{"formula": "orthorhombic tantalum niobium molybdenum arsenide (Ta₂NbMoAs₄)", "sg": "Pmm2", "xc": "rev-vdW-DF2", "formation energy [eV/atom]": -0.5}